DFT results

## low-density amorphous InGaZnO4 (5.53 g/cm³), O atom (neighbours Ga at 1.81 Å (which has 4 O), Ga at 1.83 Å (4 O); 2.63 Å from the defect) at an O vacancy holding one H (charge +1; as H on metal; the missing O was bonded to 1 In, 2 Ga and 1 Zn; nearest metals Ga at 1.7 Å, In at 2.5 Å, Ga at 2.6 Å, Zn at 2.7 Å and Ga at 3.4 Å)
DFT-r2SCAN results
remark: not checked against measurements; a learned potential made the glass; without the cell's charged background, about 0.2 eV higher per unit of positive charge; with the core hole its sign may differ
initial-state O 1s core-level shift (CLS) from the mean O binding energy in the defect-free film: -0.63 eV
initial-state O 1s core-level shift (CLS) from the same atom's binding energy in the pristine structure: -0.62 eV